Q: What does PET-OMAD-S+D3(BJ) (machine-learned potential) give for WSSe (R3m)?
A: The cell volume per atom is 17.6 Å³ per atom.

Task: estimate the rigid-ion Morse (force field) result for ZrSnGeSiO8 (Pm).
Answer: cell volume per atom 10.6 Å³ per atom